DFT results

Sc3BeB5 [P-62m], spin-orbit: if heavy; DFT-r2SCAN; phonon-limited resistivity at room temperature along the most conductive direction (r2SCAN, with any spin-orbit correction): 12.63 μΩ·cm; resistivity anisotropy ρ_max/ρ_min (r2SCAN, with any spin-orbit correction): 1.15; ρ_ph(77 K) from Ziman's resistivity formula: 0.47 μΩ·cm; relative increase in electron-phonon resistivity with temperature at room temperature in r²SCAN (spin-orbit correction included, if any): 0.534 % per K; electron transport relaxation time τ_tr at room temperature (Drude model, r2SCAN, incl. any SOC correction): 16.6 fs; Drude plasma frequency from r2SCAN, SOC-corrected where applicable: 4.61 eV
YSc2Al9 [No. 164]; DFT-r2SCAN; phonon-limited resistivity at room temperature along the most conductive direction (r2SCAN, with any spin-orbit correction): 7.32 μΩ·cm
YPd5Zn2 [No. 139], spin-orbit: if heavy; DFT-r2SCAN; phonon-limited resistivity at room temperature along the most conductive direction (r2SCAN, with any spin-orbit correction): 12.90 μΩ·cm; resistivity anisotropy ρ_max/ρ_min (r2SCAN, with any spin-orbit correction): 1.24; electrical resistivity due to phonon scattering at 77 K in the Ziman approximation, using r2SCAN with any correction for spin-orbit interaction: 2.65 μΩ·cm; relative increase in electron-phonon resistivity with temperature at room temperature in r²SCAN (spin-orbit correction included, if any): 0.353 % per K; τ_Drude(300 K): 23.3 fs; r2SCAN plasma frequency: 3.77 eV
ScZrN2 [No. 166], spin-orbit: if heavy; DFT-r2SCAN; phonon-limited resistivity at room temperature along the most conductive direction (r2SCAN, with any spin-orbit correction): 12.97 μΩ·cm; resistivity anisotropy ρ_max/ρ_min (r2SCAN, with any spin-orbit correction): 1.08; electrical resistivity due to phonon scattering at 77 K in the Ziman approximation, using r2SCAN with any correction for spin-orbit interaction: 0.72 μΩ·cm; temperature coefficient of the phonon-limited resistivity at room temperature: 0.476 % per K; electron transport relaxation time τ_tr at room temperature (Drude model, r2SCAN, incl. any SOC correction): 8.6 fs; Drude plasma frequency from r2SCAN, SOC-corrected where applicable: 6.55 eV
Sc2BeSi3 [No. 191], spin-orbit: if heavy; DFT-r2SCAN; phonon-limited resistivity at room temperature along the most conductive direction (r2SCAN, with any spin-orbit correction): 17.96 μΩ·cm; resistivity anisotropy ρ_max/ρ_min (r2SCAN, with any spin-orbit correction): 1.60; electrical resistivity due to phonon scattering at 77 K in the Ziman approximation, using r2SCAN with any correction for spin-orbit interaction: 1.77 μΩ·cm; relative increase in electron-phonon resistivity with temperature at room temperature in r²SCAN (spin-orbit correction included, if any): 0.421 % per K; electron transport relaxation time τ_tr at room temperature (Drude model, r2SCAN, incl. any SOC correction): 27.0 fs; Drude plasma frequency from r2SCAN, SOC-corrected where applicable: 2.97 eV
MgTi3N4 [No. 221], spin-orbit: if heavy; DFT-r2SCAN; phonon-limited resistivity at room temperature along the most conductive direction (r2SCAN, with any spin-orbit correction): 22.77 μΩ·cm; resistivity anisotropy ρ_max/ρ_min (r2SCAN, with any spin-orbit correction): 1.00; electrical resistivity due to phonon scattering at 77 K in the Ziman approximation, using r2SCAN with any correction for spin-orbit interaction: 1.49 μΩ·cm; relative increase in electron-phonon resistivity with temperature at room temperature in r²SCAN (spin-orbit correction included, if any): 0.451 % per K; electron transport relaxation time τ_tr at room temperature (Drude model, r2SCAN, incl. any SOC correction): 6.8 fs; Drude plasma frequency from r2SCAN, SOC-corrected where applicable: 5.62 eV
Ti3Al2O [No. 213], spin-orbit: if heavy; DFT-r2SCAN; phonon-limited resistivity at room temperature along the most conductive direction (r2SCAN, with any spin-orbit correction): 105.73 μΩ·cm; resistivity anisotropy ρ_max/ρ_min (r2SCAN, with any spin-orbit correction): 1.00; electrical resistivity due to phonon scattering at 77 K in the Ziman approximation, using r2SCAN with any correction for spin-orbit interaction: 7.54 μΩ·cm; temperature coefficient of the phonon-limited resistivity at room temperature: 0.419 % per K; electron transport relaxation time τ_tr at room temperature (Drude model, r2SCAN, incl. any SOC correction): 18.4 fs; Drude plasma frequency from r2SCAN, SOC-corrected where applicable: 1.59 eV
NiCuAl3 [No. 63], spin-orbit: if heavy; DFT-r2SCAN; phonon-limited resistivity at room temperature along the most conductive direction (r2SCAN, with any spin-orbit correction): 6.29 μΩ·cm; resistivity anisotropy ρ_max/ρ_min (r2SCAN, with any spin-orbit correction): 1.27; ρ_ph(77 K) from Ziman's resistivity formula: 0.69 μΩ·cm; relative increase in electron-phonon resistivity with temperature at room temperature in r²SCAN (spin-orbit correction included, if any): 0.399 % per K; electron transport relaxation time τ_tr at room temperature (Drude model, r2SCAN, incl. any SOC correction): 23.9 fs; Drude plasma frequency from r2SCAN, SOC-corrected where applicable: 5.43 eV
Mg3B4O [No. 166], spin-orbit: if heavy; DFT-r2SCAN; phonon-limited resistivity at room temperature along the most conductive direction (r2SCAN, with any spin-orbit correction): 12.80 μΩ·cm; resistivity anisotropy ρ_max/ρ_min (r2SCAN, with any spin-orbit correction): 6.36; electrical resistivity due to phonon scattering at 77 K in the Ziman approximation, using r2SCAN with any correction for spin-orbit interaction: 0.30 μΩ·cm; temperature coefficient of the phonon-limited resistivity at room temperature: 0.622 % per K; electron transport relaxation time τ_tr at room temperature (Drude model, r2SCAN, incl. any SOC correction): 12.3 fs; Drude plasma frequency from r2SCAN, SOC-corrected where applicable: 4.72 eV
ScMgB4 [No. 191], spin-orbit: if heavy; DFT-r2SCAN; phonon-limited resistivity at room temperature along the most conductive direction (r2SCAN, with any spin-orbit correction): 9.44 μΩ·cm; resistivity anisotropy ρ_max/ρ_min (r2SCAN, with any spin-orbit correction): 1.71; ρ_ph(77 K) from Ziman's resistivity formula: 0.36 μΩ·cm; relative increase in electron-phonon resistivity with temperature at room temperature in r²SCAN (spin-orbit correction included, if any): 0.551 % per K; electron transport relaxation time τ_tr at room temperature (Drude model, r2SCAN, incl. any SOC correction): 20.2 fs; Drude plasma frequency from r2SCAN, SOC-corrected where applicable: 4.71 eV